hybrid DFT (HSE06) gives BeZn2Se2Te [P3m1] (+2.25% (10-10) biaxial strain) a computed VBM–CBM gap of 1.4 eV.

DSH predicts that CaPb2Hf3O9 [Cmmm] (at 4.5 GPa) (remark: doubtful: the k-points may have missed a band edge, or a crossing of bands) has a computed VBM–CBM gap of 5.0 eV.

hybrid DFT (HSE06) predicts that YSc3In2N6 (yttrium scandium indium nitride) [Amm2] has a computed VBM–CBM gap of 1.8 eV.

DFT (r2SCAN) gives ScBiO4 (scandium bismuth oxide) [Cmmm] (+1% (010) biaxial strain) (remark: doubtful: two programs disagree under PBEsol) a computed VBM–CBM gap of 0.5 eV.

rVV10 gives WZr2Se3Te3 [Cm] (at 4 gigapascals) a computed VBM–CBM gap of 0.0 eV.

DFT (r2SCAN) gives ZrNb2Si2C5 [P3m1] (P3m1-type order, 40% pairs of dissimilar atoms) a computed VBM–CBM gap of 0.0 eV.

hybrid DFT (HSE06) predicts that Ga5Sb3N5As3 [Pm] has a computed VBM–CBM gap of 0.0 eV.

DFT (LDA) predicts that Cs2Sr2AsSb [P4mm] has a computed VBM–CBM gap of 1.2 eV.

LDA+SOC predicts that Fe2Si (diiron silicide) [P-3m1] (under uniaxial strain of +0.8% in the [0001] direction) has a computed VBM–CBM gap of 0.0 eV.

rev-vdW-DF2 predicts that ReCl6 [P-31m] (+2% biaxial strain in the (0001) plane, other dimensions held) has a computed VBM–CBM gap of 0.0 eV.

TASK gives In4AlN4Sb [R3m] a computed VBM–CBM gap of 0.0 eV.

PBEsol+DMFT predicts that Fe5Co2Ni intermetallic [R3m] (+1.2% (0001) biaxial strain) has a computed VBM–CBM gap of 0.0 eV.

hybrid DFT (HSE06) gives In2GeTe [I-42d] a computed VBM–CBM gap of 0.4 eV.

B1WC gives BaSn2Te3 (barium tin telluride) [P-3m1] a computed VBM–CBM gap of 1.2 eV.

HSE12 gives SrPb2Te3 [P-3m1] a computed VBM–CBM gap of 1.9 eV.

PBEsol+DMFT predicts that W4CoAl3 [Cm] (on the lattice of Ti4CoAl3) has a computed VBM–CBM gap of 0.0 eV.

hybrid DFT (HSE06) gives PtAu intermetallic [R-3m] a computed VBM–CBM gap of 0.0 eV. Experimentally, Au0.5Pt0.5 (alloy) has a band gap of 0 eV (metallic, no gap).

TM predicts that AlGaTe2 (aluminum gallium telluride) [Cm] (ε_biax = +3% in the (001) plane, all other strains zero) has a computed VBM–CBM gap of 0.8 eV.

r²SCAN+D3(BJ) predicts that C8O4S2 [Pca21] has a computed VBM–CBM gap of 1.6 eV.

DFT-PBEsol predicts that Cu2Sn3Pb intermetallic [Pn-3m] has a computed VBM–CBM gap of 0.0 eV.

DFT (r2SCAN) gives Ta4IrCu3 intermetallic [Pmmm] (+2.25% [010] uniaxial strain, lateral dimensions fixed) a computed VBM–CBM gap of 0.0 eV.

DFT (r2SCAN) predicts that PdNiCu3 intermetallic [C2/c] (using the PdAuCu3 cell parameters) has a computed VBM–CBM gap of 0.0 eV.

rSCAN predicts that Hf3ZrO2Te2 [P3m1] has a computed VBM–CBM gap of 0.0 eV.

DD-r²SCANH predicts that Ga7AlSe5S3 [P3m1] (at 3 gigapascals) has a computed VBM–CBM gap of 1.9 eV.